Calculated properties

Calculations on the neutral nitrogen interstitial in In3CuAu12 [Amm2, no. 38] (32-atom supercell) with DFT-r2SCAN yield a largest shift of a host atom of 0.390 Å.
With DFT-HSE06, we obtain for a neutral native potassium interstitial in SnSrK2Br6 [R3, no. 146] (30-atom supercell) a largest shift of a host atom of 0.923 Å.
Calculations on the neutral nitrogen interstitial in AuSc4SeS2 [P2/m, no. 10] (32-atom supercell) with DFT-r2SCAN yield a largest shift of a host atom of 0.438 Å.
With DFT-r2SCAN, we obtain for a neutral native cadmium interstitial in CdO [Pmmn, no. 59] (24-atom supercell) a largest shift of a host atom of 1.137 Å.
Calculations on the neutral carbon interstitial in Cu6Pt [I4/mmm, no. 139] (35-atom supercell) with DFT-r2SCAN yield a largest shift of a host atom of 0.198 Å.
Calculations on a neutral native cesium interstitial in CsB3H3 [Fm-3m, no. 225] (28-atom supercell) with DFT-r2SCAN yield a largest shift of a host atom of 0.761 Å.
Calculations on a neutral missing germanium atom (next to 3 C) in Ge3Si5C6 [Cm, no. 8] (42-atom supercell) with DFT-r2SCAN yield a largest shift of a host atom of 0.262 Å.
With DFT-r2SCAN, we obtain for a neutral S interstitial in Nb2CuCS2 [P3m1] (24-atom cell) a largest shift of a host atom of 0.555 Å.